Computed values

- MgCu2GeTe4 [I-42m]: PBEsol (remark: without LO-TO splitting) highest Γ-point phonon frequency 259 cm^-1
- AlB2-type TiB2 [P6/mmm], -2.25% uniaxial strain along [11-20]: CHGNet 0.3.0 (machine-learned potential) (remark: without LO-TO splitting) highest Γ-point phonon frequency 754 cm^-1